First-principles data

formula  symmetry  case  functional  remark  result
WMo3S6Se2  P3m1, No. 156  +1% isotropic strain within the (0001) plane  PET-OMAD-S+D3(BJ) (machine-learned potential)  -  mean atomic volume 17.1 Å^3/atom
Fe  Im-3m  started as Fmmm  r²SCAN  doubtful: it includes the strain energy of another functional's geometry  energy relative to bcc -5.82 meV atom⁻¹